| formula | symmetry | method | powder d [pm/V] | largest d with pump and harmonic polarised alike [pm/V] | Miller ratio [pm/V] |
|---|---|---|---|---|---|
| BaAgRhF6 | P312, no. 149 | r2SCAN meta-GGA | 1.04 | 1.50 | 0.285 |